Computed values

CsRbMnCl<sub>4</sub>Br<sub>2</sub> (space group I-4m2, No. 119) | PET-OMat-S (machine-learned potential) | C<sub>44</sub>: 4.89 GPa | Poisson's ratio (Hill): 0.290 | aggregate compressional wave velocity V<sub>P</sub>: 2.178 km s⁻¹ | aggregate shear-wave velocity V<sub>S</sub>: 1.184 km s⁻¹ | Debye temperature from elastic constants: 123.5 K
Ni<sub>2</sub>CuAl<sub>4</sub> (space group R-3m, No. 166) | MACE-MPA-0 (machine-learned potential) | C<sub>44</sub>: 60.90 GPa | Poisson's ratio (Hill): 0.286 | aggregate compressional wave velocity V<sub>P</sub>: 6.623 km s⁻¹ | aggregate shear-wave velocity V<sub>S</sub>: 3.627 km s⁻¹ | Debye temperature from elastic constants: 506.2 K